First-principles data

InAl2As2Sb [P3m1], S substituting for As (site 3 of 4), 1 in 12 | HSE06 | calculated E_gap (HOMO-LUMO) 0.000 eV
Ga4VO8 [C2/m, no. 12], Co incorporated on the Ga sublattice (4-fold site), substituted fraction x = 1/8 | HSE06 | calculated E_gap (HOMO-LUMO) 1.925 eV | total magnetization of the cell 4 Bohr magnetons | maximum local spin moment 2.530 Bohr magnetons
Hg2SeTe [R3m, no. 160] | HSE06 | calculated E_gap (HOMO-LUMO) 0.000 eV
In2Al5P3Sb4 [Cm], neutral Sb vacancy (site 2 of 4), 42-atom cell | LDA | calculated E_gap (HOMO-LUMO) 0.000 eV
Sr2NiTeO6 [I4/m, no. 87], neutral missing Sr atom, 30 atoms/cell | LDA (remark: not the ground state; doubtful: the moment doesn't fit the electron count, so bands are partly filled on this k-mesh) | calculated E_gap (HOMO-LUMO) 0.000 eV
Rb3TaS2Se2 [Fmm2, no. 42], As incorporated on the S sublattice, 25% As-doped | DSH | calculated E_gap (HOMO-LUMO) 2.001 eV | total magnetization of the cell 1 Bohr magnetons | maximum local spin moment 0.396 Bohr magnetons
InGa6AlSb8 [P1], neutral In-on-Sb antisite (site 5 of 8), 32-atom cell | r²SCAN | calculated E_gap (HOMO-LUMO) 0.000 eV
MoO3 [Pnna], N substituting for O (next to 1 Mo), 1 in 24 | LDA | calculated E_gap (HOMO-LUMO) 0.155 eV
TiSe5 [Cmcm, no. 63], Bi incorporated on the Se sublattice (3-fold site), 3.33% Bi-doped | rVV10 (remark: doubtful: the moment doesn't fit the electron count, so bands are partly filled on this k-mesh) | calculated E_gap (HOMO-LUMO) 0.000 eV
beta-WSi2, As incorporated on the Si sublattice, substituted fraction x = 1/18 | N12 | calculated E_gap (HOMO-LUMO) 0.000 eV
LiNbO3-type MgTiO3, Ir incorporated on the Ti sublattice, 7.14% Ir-doped | PBEsol | calculated E_gap (HOMO-LUMO) 0.084 eV
Sn7Si9 [Cm, no. 8], As incorporated on the Si sublattice (site 3 of 9), substituted fraction x = 1/27 | LDA | calculated E_gap (HOMO-LUMO) 0.000 eV